DFT results

Task: estimate the r2SCAN result for an In atom (bonded to 6 O; 3.41 Å from the defect) at an O vacancy (charge 0; the missing O was bonded to 3 In and 1 Zn; nearest metals In at 2.0 Å, In at 2.1 Å, In at 2.5 Å, Zn at 2.8 Å and In at 3.0 Å) in amorphous indium zinc oxide with an atomic In:Zn ratio of 2:1 (remark: not checked against measurements; a learned potential made the glass; it may ionize in a larger cell; with the core hole its sign may differ).
Answer: ΔE<sub>B</sub>(In 1s, initial state) with respect to the pristine-film In average 0.19 eV and In 1s binding energy shift without final-state effects, relative to the same atom in the absence of the defect 0.20 eV